Calculated properties

HSE06 hybrid DFT gives a vacancy of Mg in MgO (Fm-3m) (charge -1, spin 1/2, about C4v symmetry, nucleus: Mg with 6 O at 2.01 to 2.22 Å, 2.22 Å from the atom with the most spin) (remark: HSE06, which gave the structure, may spread the hole too far; the isotropic part lacks core polarization) an isotropic ²⁵Mg hyperfine coupling a of 5.49 MHz and an axial ²⁵Mg hyperfine coupling b (A∥ = a + 2b) of -0.85 MHz.